hydroxylated m-HfO2(-111) with 2.3 terminal and 2.3 bridging OH groups per nm², reaction O-Hf(NEtMe)3* + O → O-HfO(NEtMe)2* + NEtMe (ligand's substitution by a radical; following O-H* + Hf(NEtMe)4 → O-Hf(NEtMe)3* + HNEtMe; the grafted Hf is bonded to two O of the surface), 1.31 nm² cell by rev-vdW-DF2//r2SCAN+rVV10 (remark: not checked against measurements) → reaction energy (from the separated reactants to the separated products) -2.79 eV, reaction energy (from the separated reactants to the separated products, at the best site found) -2.82 eV
interstitial H near the interface of amorphous Al2O3 on monolayer MoS2, 0.3 Å into the monolayer MoS2 from interface 2, bonded to 1 O at charge +1, bonded to 1 S at charge -1 by HSE06+D3(BJ) (remark: one site in one model; includes a wider rearrangement of the stack; its depth differs with its charge; this method missed its lab check) → effective correlation energy U (charge 0) -3.21 eV
2H-aluminium nitride, carbon-hafnium pair (C_N–Hf_Al), charge -1, spin 1/2, about Cs symmetry, nucleus: Al with 4 N at 1.85 to 1.90 Å, 3.2 Å from the atom with the most spin, mean of 2 alike by DD-PBE0 on HSE06 geometries → quadrupole coupling eQVzz/h of ²⁷Al 2.29 MHz, net spin on the atom (in its Voronoi cell) 0.008 electrons
a single Ge adatom on W(211) by PBEsol (remark: the same calculation in r2SCAN+rVV10 missed its lab check on barriers) → hopping diffusion barrier in the easiest direction 0.467 eV, hopping diffusion barrier in the second easiest direction 1.594 eV
fluorinated α-Al2O3(0001), with 10.2 F per nm², ligand transfer F* + Al(C2H5)3 → C2H5* + AlF(C2H5)2, which hands C2H5 to a top Al atom (originally bonded to 2 O and 2 F), 1.37 nm² cell by HSE06-D3(BJ)//r2SCAN+rVV10 (remark: r2SCAN+rVV10 missed its lab check on barriers; a higher saddle may lie on the way; the starting site has a lower form) → activation barrier (from the adsorbed state) 0.09 eV, transition-state energy (relative to the separated reactants) -1.39 eV, reverse barrier (from the adsorbed products) 0.33 eV
hafnium zirconate (Pc, no. 7), gold-for-hafnium substitution (Au_Hf), polar orthorhombic phase, Hf and Zr in alternate (001) planes, charge 0, spin 1/2, about C1 symmetry, nucleus: Zr with 7 O at 2.02 to 2.26 Å, 2.13 Å from the atom with the most spin by DD-PBE0 on HSE06 geometries (remark: hardly checked against measurements for such a metal; the isotropic part lacks core polarization) → axial ⁹¹Zr hyperfine coupling b (A∥ = a + 2b) 0.22 MHz
loss of one H atom from adsorbed CHCHCHCHC to the surface, forming CCHCHCHC* and H*, on Si-terminated Mo5Si3(110) by optB88-vdW//rev-vdW-DF2 (remark: not checked against measurements) → reaction energy (each species adsorbed separately) -0.25 eV
bare rutile TiO2(110), etch step NF3(g) → 2 F (each on 1 Ti) + NF (on 1 O), with the surface's Ti-O parted (NF3 breaking its N-F bond), 1.15 nm² cell by r2SCAN+rVV10 (remark: not checked against measurements; sensitive to the slab's thickness) → activation barrier (from the adsorbed state) 0.56 eV, transition-state energy (relative to the separated reactants) 0.06 eV, reverse barrier 3.89 eV, overall barrier (largest rise from any state to a later one) 0.56 eV
otherwise clean (10-10)-oriented InN surface, reaction In(CH3)2* → InCH3* + CH3* (decomposition of an adsorbed fragment; the group's CH3 moves to a surface In atom that is three or more bonds from its site, and its In atom bonds to a surface N atom that is two bonds from its site) at two bonded surface atoms (In-H and N-In(CH3)2), 1.61 nm² cell by HSE06-D3(BJ)//r2SCAN+rVV10 (remark: not checked against measurements; the initial surface has a lower form; the surface rearranged as it relaxed) → reaction energy -0.21 eV, reaction energy (to the product, at the best site found) -1.06 eV
gas-phase addition MoO2(pentane-2,4-dionato)2 + NH3 → Mo(NH2O)(pentane-2,4-dionato)2(OH), acac: acetylacetonate by r2SCAN-D4//ωB97X-D3(BJ) (remark: not checked against measurements) → activation enthalpy at 298 K (from separated reactants, triplet path) 277.4 kJ/mol
α-cristobalite SiO2(101) surface with 4.9 single silanol groups per nm², C atom (in C6H18N3Ta; bonded to 3 H and N; one of 6 alike) of the adsorbed product of the step O-Ta(NMe2)4* + H → O-Ta(NMe2)3* + HNMe2 (earlier: Ta(NMe2)5 binds at O-H and loses NMe2 as HNMe2), coverage 0.61 per nm² by PBEsol ΔSCF on r2SCAN+rVV10 geometries (remark: its lab check passed, but had no case like this; the product may have lower forms) → core-level C 1s binding energy (from the vacuum level of the adsorbate-free surface, calibrated to one measured line) 291.03 eV
H2O2* dissociation to 2 OH* on the Mo(110) surface covered with 1.7 C6H6 per nm², 1.75 nm² cell by harmonic transition-state theory on r2SCAN+rVV10//rev-vdW-DF2 (remark: the same calculation in rev-vdW-DF2 missed its lab check on clean surfaces' barriers; no saddle, as the path falls straight to the products; may be too fast, as any rise to the separated fragments isn't counted; a reactant or product has no intact minimum) → log10 of the backward rate constant in s⁻¹ (300 °C, per site at unit coverages) -33.3
the gas-phase reaction InH2(SiH3) → InH + SiH4 by transition-state theory on ωB97M(2)//PBE0-D3(BJ) (remark: not checked against measurements) → log10 of the high-pressure rate constant in s⁻¹ (200 °C) -4.1, log10 of the high-pressure rate constant in s⁻¹ (300 °C) -1.2, log10 of the high-pressure rate constant in s⁻¹ (400 °C) 0.8
SiH4 on tetragonal MoSi2(112), Si-terminated, precovered with C6H6 (1.8 nm⁻²), 1.65 nm² cell by rev-vdW-DF2 (remark: this method missed its lab check on clean surfaces) → adsorption energy (negative if bound) -0.31 eV
TiCl3–Cl bond-breaking step TiCl4* → TiCl3* + Cl* on Al-terminated Al3Ti(110) with 3.6 CH3CH(CH2)CH3 nm⁻² preadsorbed, 1.4 nm² cell by harmonic transition-state theory on rev-vdW-DF2 (remark: this method missed its lab check on clean surfaces' barriers; the layer rearranges into a higher form than its reference, and a lower one may exist; getting through the layer probably has a higher barrier; may be too fast, as any rise to the separated fragments isn't counted) → log10 of the forward rate constant in s⁻¹ (200 °C) 0.4, log10 of the forward rate constant in s⁻¹ (300 °C) 2.1, log10 of the forward rate constant in s⁻¹ (400 °C) 3.3, log10 of the reaction probability per collision from the gas (300 °C, if the layer doesn't block it) -8.7
4H-carborundum, cadmium-for-silicon substitution (Cd_Si), 4H polytype, hexagonal (h) Si site, charge -2 by PBEsol (partly with r2SCAN force constants) + T-matrix (remark: not checked against measurements; the defect's scattering is probably a little low; a charged defect's resonance can depend on the cell's size; from a small supercell, whose images affect the defect strongly) → lowest resonant phonon-scattering frequency (sharp or broad, from the scattering phase shifts) 3.9 THz